DFT results

1. tetragonal RuPt (P4/nmm): r²SCAN E$_f$ -0.04 eV/atom
2. Ba2ThP2N6 (R-3m): r²SCAN E$_f$ -1.23 eV/atom
3. monoclinic SnSiO$_3$ (P2/c): r²SCAN E$_f$ -2.34 eV/atom
4. orthorhombic SrYPd$_2$Al$_4$ (Amm2): r²SCAN E$_f$ -0.71 eV/atom
5. L11 PtCu (R-3m): r²SCAN E$_f$ -0.18 eV/atom
6. La5Pt2N2 (Ima2): r2SCAN+rVV10 E$_f$ -1.20 eV/atom
7. rhombohedral RaPdCl$_6$ (R-3m): r2SCAN+rVV10 E$_f$ -1.50 eV/atom
8. orthorhombic Cu$_4$Ag (Pmmn): r²SCAN E$_f$ 0.05 eV/atom
9. K2DyBiS4 (P2/m): r2SCAN+rVV10 E$_f$ -1.58 eV/atom
10. InVTe3 (P21/m): r2SCAN+rVV10 E$_f$ -0.45 eV/atom
11. trigonal K$_3$RuO$_5$ (P3$_1$21): r²SCAN E$_f$ -1.44 eV/atom
12. Ti6Co2Pd (Immm): r²SCAN E$_f$ -0.23 eV/atom
13. trigonal NaPbYBr$_6$ (P-31c): r2SCAN+rVV10 E$_f$ -1.68 eV/atom
14. Rh6Zn5As (Immm): r²SCAN E$_f$ -0.51 eV/atom
15. Pa3Hg (P4/mmm): r²SCAN E$_f$ -0.03 eV/atom
16. tetragonal Sr$_8$Rh$_3$RuO$_{16}$ (I-4): r²SCAN E$_f$ -2.27 eV/atom
17. orthorhombic Ba$_5$TiN$_4$F$_2$ (Amm2): r²SCAN E$_f$ -1.76 eV/atom
18. Ca3Ni7Zn2 (R-3m): r²SCAN E$_f$ -0.20 eV/atom
19. tetragonal Sr$_5$InSi$_2$ (I4/mcm): r²SCAN E$_f$ -0.50 eV/atom
20. monoclinic Fe$_2$Pt$_8$Au (C2/m): r²SCAN E$_f$ -0.17 eV/atom
21. monoclinic Li$_2$Mn$_2$Br$_7$ (C2/m): r2SCAN+U+rVV10 E$_f$ -1.20 eV/atom
22. triclinic Pd$_5$Ag$_2$Au$_2$ (P-1): r²SCAN E$_f$ -0.08 eV/atom
23. ZrAs2Se (P4mm): r2SCAN+rVV10 E$_f$ -0.85 eV/atom
24. orthorhombic SrScBi$_3$ (Pbcm): r2SCAN+rVV10 E$_f$ -0.69 eV/atom
25. CaIr4B4 (P42/n): r²SCAN E$_f$ -0.55 eV/atom
26. tetragonal La$_2$FeZnN (P4/mmm): r²SCAN E$_f$ -0.68 eV/atom
27. tetragonal K$_3$NiH$_5$ (P4/mbm): r²SCAN E$_f$ -0.26 eV/atom
28. CoBaTe2O8 (C2/m, no. 12): r2SCAN+U E$_f$ -1.49 eV/atom
29. hexagonal MnCu$_6$Ga (P-6m2): r²SCAN E$_f$ -0.04 eV/atom
30. Ac4N2Te2Se (C2/m): r2SCAN+rVV10 E$_f$ -1.93 eV/atom
31. monoclinic Tl$_3$AmSe$_3$ (P2$_1$/m): r2SCAN+rVV10 E$_f$ -0.93 eV/atom
32. tetragonal Pr$_3$Si$_2$ (P4/mbm): r²SCAN E$_f$ -0.69 eV/atom